Simulation summary

Task: estimate the transition-state theory on PBEsol with r2SCAN+rVV10's prefactor result for a lone copper adatom at an A step on Cu(111) whose edge has zinc in every second site (remark: the same calculation in r2SCAN+rVV10 missed its lab check on barriers; the added element's arrangement is assumed; the prefactor is assumed, and may be tenfold off).
Answer: rate per path of descending the step by exchange (25 °C) 2.4e+07 s⁻¹, rate per path of descending the step by exchange (100 °C) 2.3e+08 s⁻¹, rate per path of descending the step by exchange (250 °C) 3.1e+09 s⁻¹ and rate per path of descending the step by exchange (400 °C) 1.3e+10 s⁻¹